DFT results

| Formula | Space group | System | Theory | E_strain [meV/atom] | ⟨σ∥⟩ (tension positive) [GPa] |
|---|---|---|---|---|---|
| Pb5SnS5Se | P3m1, no. 156 | +3.6% biaxial strain parallel to (0001) | AM05 | 16.02 | 2.660 |
| Zr3S2Se4 | P-3m1 | +2% biaxial strain in the (0001) plane | SCAN+rVV10 | 8.520 | 2.734 |